Simulation summary

Formula & Symmetry & Functional & Electrical resistivity at 300 K [μΩ cm] \\
\hline
CaNiAl9 & P63/mmc & DFT (r2SCAN) & 16.3 \\